Computed values

With r2SCAN+U shifted to the HSE06 gap, we obtain for monoclinic Na5Fe2C2O14P2 (Pm, #6) a refractive index at 589 nm (at 7° from b) of 1.63, a refractive index at 589 nm (nearly perpendicular to the bc plane) of 1.67 and a refractive index at 589 nm (at 3° from c) of 1.75.

Calculations on monoclinic USc2K2S6 (C2/m, #12) with r2SCAN+rVV10 shifted to the HSE06 gap yield a refractive index at 589 nm (perpendicular to the ab plane) of 2.08, a refractive index at 589 nm (at 32° from a) of 2.33 and a refractive index at 589 nm (at 32° from b) of 2.35.

Calculations on KMgNiIO6 (P312) with r2SCAN shifted to the HSE06 gap yield a refractive index at 589 nm (across c) of 1.75 and a refractive index at 589 nm (along c) of 1.64.

With r2SCAN shifted to the HSE06 gap, we obtain for monoclinic LaGeF7 (P21/c, #14) a refractive index at 589 nm (perpendicular to the ab plane) of 1.46, a refractive index at 589 nm (along b) of 1.46 and a refractive index at 589 nm (along a) of 1.48.

With r2SCAN+rVV10 shifted to the HSE06 gap, we obtain for monoclinic Zr2MnK2Se6 (C2/m, #12) a refractive index at 589 nm (perpendicular to the ab plane) of 2.55, a refractive index at 589 nm (at 22° from a) of 3.51 and a refractive index at 589 nm (at 22° from b) of 3.80.

With r2SCAN shifted to the HSE06 gap, we obtain for Y2VO4(PO4) (I-4m2) a refractive index at 589 nm (across c) of 1.87 and a refractive index at 589 nm (along c) of 2.01.

Calculations on triclinic C12H15F3N4O2Sn (P-1, #2) with r2SCAN+rVV10 shifted to the HSE06 gap yield a refractive index at 589 nm (at 36° from c) of 1.62, a refractive index at 589 nm (at 47° from a) of 1.69 and a refractive index at 589 nm (at 5° from b) of 1.78.

Calculations on CaZnF4 (Cmc21) with r2SCAN shifted to the HSE06 gap yield a refractive index at 589 nm (along a) of 1.49, a refractive index at 589 nm (along b) of 1.47 and a refractive index at 589 nm (along c) of 1.48. As measured, CaZnF4 (I41/a) has a refractive index of 1.465 (at 589 nm, in the basal plane) and a refractive index of 1.455 (at 589 nm, along c).